Sc2Mg2Cu2AuZn (space group P-4m2, no. 115) / r2SCAN meta-GGA / ħω_p (intraband, unscreened) 5.16 eV / lowest-energy plasmon 12.68 eV / plasmonic figure of merit −ε′/ε″ at 633 nm 0.81 / αs (opaque sample) 34 % / visible light transmittance of a 10 nm film 47 % / spectral extent of optical hyperbolicity 0.00 eV
BaAl4O7 (space group Pmn2_1, no. 31) / r2SCAN meta-GGA / energy offset between the first and second valence bands 0.00 eV
La4BiSb2P (space group P2/m) / r2SCAN+rVV10 / centre of gravity of the occupied Bi 6p states with respect to the Fermi energy -1.61 eV / occupation n_5s per Sb atom 1.5 / centre of gravity of the occupied Sb 5s states with respect to the Fermi energy -8.40 eV / occupation n_5p per Sb atom 3.8 / centre of gravity of the occupied Sb 5p states with respect to the Fermi energy -1.59 eV / occupation n_3p per P atom 4.0
GeBr2F10 (space group P2_1/c, no. 14) / r2SCAN+rVV10 / bulk modulus B 21 GPa
CuAl (space group P2_1/m, no. 11) / r2SCAN meta-GGA / E_f -0.17 eV per atom; vs experiment: CuAl (C2/m): formation enthalpy -9.5 kcal/mol, or -0.206 eV/atom (298 K)
AgHIBr (space group R3m, no. 160) / r2SCAN + spin-orbit coupling / valence-band spin-splitting energy 0.00 meV / spin splitting of the conduction band 5 meV / k-linear conduction-band spin-splitting coefficient 0.21 eV Å
monoclinic samarium niobate / r2SCAN meta-GGA / modulus of rigidity 57.0 GPa / modulus of elasticity in tension 151 GPa / Poisson ratio 0.32 / density ρ 6.57 g/cc / incompressibility K 134 GPa / universal elastic anisotropy (AU) 1.1
C24H48N2O2 (space group P-1, no. 2) / r2SCAN+rVV10 / theoretical electronic band gap 4.53 eV